Simulation summary

formula	symmetry	method	screening wave vector [Å⁻¹]
Cd2AuAlS4	I-42m	a fit to the RPA's screening (on r²SCAN's bands)	1.25
BiMg2VO6	Cmcm	a fit to the RPA's screening (on r²SCAN's bands)	1.34
magnesium orthogermanate	Fd-3m	a fit to the RPA's screening (on r²SCAN's bands)	1.46
thortveitite-type scandium pyrogermanate	-	a fit to the RPA's screening (on r²SCAN's bands)	1.41
Rb2CdO2	Pbcn	a fit to the RPA's screening (on r²SCAN's bands)	1.28
Ga3AsTe2Se	Cm	a fit to the RPA's screening (on r²SCAN's bands)	1.18
GaAlSb2	R3m	a fit to the RPA's screening (on r²SCAN's bands)	1.14
CsCu3S2	C2/m	a fit to the RPA's screening (on r²SCAN's bands)	1.30